First-principles data

initially bare monoclinic HfO2(-111), then modified (O replaced by 2 Cl: 3.1 per nm²), recoil ejection of Hf from the surface, kick along the outward normal to the Hf atom, which has 5 Hf-O and 1 Hf-Cl bonds to the surface and lies 2.63 Å below the highest atom, 1.31 nm² cell at 0 K | HSE06 on r²SCAN geometries (remark: not checked against measurements) | frozen-atom removal energy (to take neutral Hf far away with every atom frozen): 23.78 eV